Th7ZrN8H8 (F-43m, No. 216)
functional: HSE06
computed energy gap including spin-orbit interaction: 2.65 eV

Mg30HgZnSe31 (Cm, No. 8)
functional: HSE06
computed energy gap including spin-orbit interaction: 2.32 eV

Zn18Ga3Al20As19S20 (Cm, No. 8)
functional: r2SCANh
computed energy gap including spin-orbit interaction: 0.92 eV
density: 3.87 g/cc
ΔE vs. competing phases: 57 meV/atom

ZnGa14GeN16 (P-4m2, No. 115)
functional: r2SCANh
computed energy gap including spin-orbit interaction: 2.61 eV
density: 6.14 g/cc
ΔE vs. competing phases: 26 meV/atom